yttrium scandium gallium nitride YSc3Ga2N6 (P2/m, monoclinic) by DFT-HSE06 -> ρ 5.473 g/cm³, mean nearest-neighbour (NN) spacing 2.207 Å, unit-cell edge length a 5.538 Å, lattice parameter b 3.171 Å, unit-cell parameter c 7.727 Å, cell angle beta (conventional cell) 90.44 degrees
TiWMoIr (F-43m) by DFT-r2SCAN -> ρ 14.18 g/cm³, mean nearest-neighbour (NN) spacing 2.704 Å, unit-cell edge length a 6.245 Å, mean distance between the tungsten site and the 8 closest atoms 2.704 Å
Zr-Ti-Cd-In compound ZrTi2CdIn2 (I4/mmm, tetragonal) by DFT-r2SCAN -> ρ 7.411 g/cm³, mean nearest-neighbour (NN) spacing 3.004 Å, unit-cell edge length a 4.258 Å, unit-cell parameter c 26.16 Å, mean distance between the cadmium site and the 12 closest atoms 3.048 Å
titanium tantalum silicide TiTaSi (P4/nmm, tetragonal) by DFT-r2SCAN -> ρ 8.609 g/cm³, mean nearest-neighbour (NN) spacing 2.604 Å, unit-cell edge length a 3.739 Å, unit-cell parameter c 7.090 Å, mean distance between the titanium site and the 5 closest atoms 2.685 Å
sodium magnesium hydride Na2MgH4 (I4/mmm, tetragonal) by DFT-PBEsol -> ρ 1.440 g/cm³, mean nearest-neighbour (NN) spacing 2.015 Å, unit-cell edge length a 3.775 Å, unit-cell parameter c 12.02 Å, mean distance between the sodium site and the 9 closest atoms 2.595 Å
Li-Ag compound LiAg (Fd-3m, cubic) by DFT-r2SCAN -> ρ 5.786 g/cm³, mean nearest-neighbour (NN) spacing 2.856 Å, unit-cell edge length a 8.078 Å, mean distance between the lithium site and the 12 closest atoms 2.856 Å; vs observed: LiAg (CsCl type, Pm-3m): density 5.99 g/cm³
Ba-Pt-Ga compound BaPtGa (P-6m2, hexagonal) by DFT-r2SCAN -> ρ 8.329 g/cm³, mean nearest-neighbour (NN) spacing 2.852 Å, unit-cell edge length a 4.386 Å, unit-cell parameter c 4.813 Å, mean distance between the gallium site and the 3 closest atoms 2.532 Å
Nb-Au compound Nb5Au (P4/mmm, tetragonal) by DFT-r2SCAN -> ρ 10.20 g/cm³, mean nearest-neighbour (NN) spacing 2.834 Å, unit-cell edge length a 3.363 Å, unit-cell parameter c 9.519 Å, mean distance between the gold site and the 14 closest atoms 3.056 Å
calcium copper gallium germanide CaCuGa2Ge (I4mm, tetragonal) by DFT-r2SCAN -> ρ 5.723 g/cm³, mean nearest-neighbour (NN) spacing 2.557 Å, unit-cell edge length a 4.108 Å, unit-cell parameter c 10.86 Å, mean distance between the copper site and the 5 closest atoms 2.442 Å
Ni-Pt-Pd compound Ni2PtPd (P4/mmm, tetragonal) by DFT-r2SCAN -> ρ 13.37 g/cm³, mean nearest-neighbour (NN) spacing 2.610 Å, unit-cell edge length a 3.829 Å, unit-cell parameter c 3.548 Å, mean distance between the nickel site and the 12 closest atoms 2.643 Å
HfTaSi2C4 (P3m1, trigonal) by DFT-r2SCAN -> ρ 7.581 g/cm³, mean nearest-neighbour (NN) spacing 1.953 Å, unit-cell edge length a 3.272 Å, unit-cell parameter c 10.95 Å, mean distance between the tantalum site and the 4 closest atoms 2.061 Å
Al5N3As2 (R3m) by DFT-PBEsol -> ρ 3.836 g/cm³, mean nearest-neighbour (NN) spacing 2.108 Å, unit-cell edge length a 3.100 Å, unit-cell parameter c 50.98 Å, average Al-site bond length (first coordination sphere) 2.153 Å